RbKI2O6 in Pm, #6 by HSE06 (remark: doubtful: it includes the strain energy of another functional's geometry) => enthalpy of mixing ΔH_mix from the Pmn21 end members RbIO3 and KIO3 0.951 meV atom⁻¹